DFT results

Crystal  Case  Theory  Remark  Stable charge across the gap of amorphous In3GaZn2O8 [e]
Sn replacing In near the interface of an amorphous HfO₂ layer on amorphous In₃GaZn₂O₈  3.1 Å into the amorphous In3GaZn2O8 from interface 1  TASK  one site in one model; shallow levels aren't counted  1